Computed values

When molybdenite (MoS₂) (P6₃/mmc) is calculated with G0W0 from r²SCAN (with r²SCAN's spin-orbit coupling added), the minimum vertical band gap from one-shot GW with spin-orbit coupling is 2.02 eV and the computed offset of the smallest direct gap above the band gap in G0W0 with SOC is 0.62 eV.
We ran G0W0 from r²SCAN (with r²SCAN's spin-orbit coupling added) on Ca₂SnSe₄ (Cmmm) and found that its minimum vertical band gap from one-shot GW with spin-orbit coupling is 1.63 eV and its computed offset of the smallest direct gap above the band gap in G0W0 with SOC is 0.00 eV.
We ran G0W0 from r²SCAN (with r²SCAN's spin-orbit coupling added) on Mg2Si2AsP3 (C2) and found that its minimum vertical band gap from one-shot GW with spin-orbit coupling is 2.27 eV and its computed offset of the smallest direct gap above the band gap in G0W0 with SOC is 0.00 eV.
When MgGaAlTe₄ (I4̄) is calculated with G0W0 from r²SCAN (with r²SCAN's spin-orbit coupling added), the minimum vertical band gap from one-shot GW with spin-orbit coupling is 2.73 eV and the computed offset of the smallest direct gap above the band gap in G0W0 with SOC is 0.27 eV.
We ran G0W0 from r²SCAN on Ca₂V₂O₇ (P1̄) and found that its minimum vertical band gap from one-shot GW with spin-orbit coupling is 5.21 eV and its computed offset of the smallest direct gap above the band gap in G0W0 with SOC is 0.04 eV.
When Ag₂SiP₂ (I4̄2d) is calculated with G0W0 from r²SCAN (with r²SCAN's spin-orbit coupling added), the minimum vertical band gap from one-shot GW with spin-orbit coupling is 0.56 eV and the computed offset of the smallest direct gap above the band gap in G0W0 with SOC is 0.03 eV.
When Cs₂Te₃ (Cmc2₁) is calculated with G0W0 from r²SCAN (with r²SCAN's spin-orbit coupling added), the minimum vertical band gap from one-shot GW with spin-orbit coupling is 1.57 eV and the computed offset of the smallest direct gap above the band gap in G0W0 with SOC is 0.00 eV.
We ran G0W0 from r²SCAN (with r²SCAN's spin-orbit coupling added) on Mg₂GaSbN₄ (Pc) and found that its minimum vertical band gap from one-shot GW with spin-orbit coupling is 3.26 eV and its computed offset of the smallest direct gap above the band gap in G0W0 with SOC is 0.00 eV.
We ran G0W0 from r²SCAN (with r²SCAN's spin-orbit coupling added) on ordered AlAs₀.₅P₀.₅ (I4̄2d) and found that its minimum vertical band gap from one-shot GW with spin-orbit coupling is 2.46 eV and its computed offset of the smallest direct gap above the band gap in G0W0 with SOC is 0.00 eV.
We ran G0W0 from r²SCAN (with r²SCAN's spin-orbit coupling added) on Li2SnGeS4 (I-42m) and found that its minimum vertical band gap from one-shot GW with spin-orbit coupling is 2.62 eV and its computed offset of the smallest direct gap above the band gap in G0W0 with SOC is 0.05 eV.
We ran G0W0 from r²SCAN on MgCrO₄ (C2/m) and found that its minimum vertical band gap from one-shot GW with spin-orbit coupling is 5.08 eV and its computed offset of the smallest direct gap above the band gap in G0W0 with SOC is 0.00 eV.
We ran G0W0 from r²SCAN (with r²SCAN's spin-orbit coupling added) on CdGaAlSe₄ (I4̄) and found that its minimum vertical band gap from one-shot GW with spin-orbit coupling is 2.95 eV and its computed offset of the smallest direct gap above the band gap in G0W0 with SOC is 0.00 eV.
We ran G0W0 from r²SCAN (with r²SCAN's spin-orbit coupling added) on CaMg2Bi2 (P-3m1) and found that its minimum vertical band gap from one-shot GW with spin-orbit coupling is 0.96 eV and its computed offset of the smallest direct gap above the band gap in G0W0 with SOC is 0.00 eV.
We ran G0W0 from r²SCAN (with r²SCAN's spin-orbit coupling added) on Sc₂ZrO₅ (Pnma) and found that its minimum vertical band gap from one-shot GW with spin-orbit coupling is 4.92 eV and its computed offset of the smallest direct gap above the band gap in G0W0 with SOC is 0.00 eV.
When CaO₂ (I4/mmm) is calculated with G0W0 from r²SCAN, the minimum vertical band gap from one-shot GW with spin-orbit coupling is 6.57 eV and the computed offset of the smallest direct gap above the band gap in G0W0 with SOC is 0.15 eV.
When Hf(SO₄)₂ (Pnma) is calculated with G0W0 from r²SCAN (with r²SCAN's spin-orbit coupling added), the minimum vertical band gap from one-shot GW with spin-orbit coupling is 7.51 eV and the computed offset of the smallest direct gap above the band gap in G0W0 with SOC is 0.00 eV.
When Ti₃Sn₇O₂₀ (Cmmm) is calculated with G0W0 from r²SCAN (with r²SCAN's spin-orbit coupling added), the minimum vertical band gap from one-shot GW with spin-orbit coupling is 3.34 eV.
When MgAl₂GeN₄ (I4̄2m) is calculated with G0W0 from r²SCAN (with r²SCAN's spin-orbit coupling added), the minimum vertical band gap from one-shot GW with spin-orbit coupling is 5.37 eV and the computed offset of the smallest direct gap above the band gap in G0W0 with SOC is 0.00 eV.
When Al₁₇O₂₁N₃ (P1) is calculated with G0W0 from r²SCAN, the minimum vertical band gap from one-shot GW with spin-orbit coupling is 7.34 eV and the computed offset of the smallest direct gap above the band gap in G0W0 with SOC is 0.02 eV.
When Lu₂Te₃ (Fddd) is calculated with G0W0 from r²SCAN (with r²SCAN's spin-orbit coupling added), the minimum vertical band gap from one-shot GW with spin-orbit coupling is 1.21 eV and the computed offset of the smallest direct gap above the band gap in G0W0 with SOC is 0.00 eV.
We ran G0W0 from r²SCAN (with r²SCAN's spin-orbit coupling added) on Y₂BeO₄ (Pnma) and found that its minimum vertical band gap from one-shot GW with spin-orbit coupling is 6.54 eV and its computed offset of the smallest direct gap above the band gap in G0W0 with SOC is 0.00 eV.
When monoclinic InVO4 (C2/m) is calculated with G0W0 from r²SCAN (with r²SCAN's spin-orbit coupling added), the minimum vertical band gap from one-shot GW with spin-orbit coupling is 5.51 eV and the computed offset of the smallest direct gap above the band gap in G0W0 with SOC is 0.09 eV.
When AgIn₃P₂Te₂ (P4̄m2) is calculated with G0W0 from r²SCAN (with r²SCAN's spin-orbit coupling added), the minimum vertical band gap from one-shot GW with spin-orbit coupling is 0.52 eV and the computed offset of the smallest direct gap above the band gap in G0W0 with SOC is 0.00 eV.
When CaMgF₄ (P2₁/c) is calculated with G0W0 from r²SCAN, the minimum vertical band gap from one-shot GW with spin-orbit coupling is 12.24 eV and the computed offset of the smallest direct gap above the band gap in G0W0 with SOC is 0.01 eV.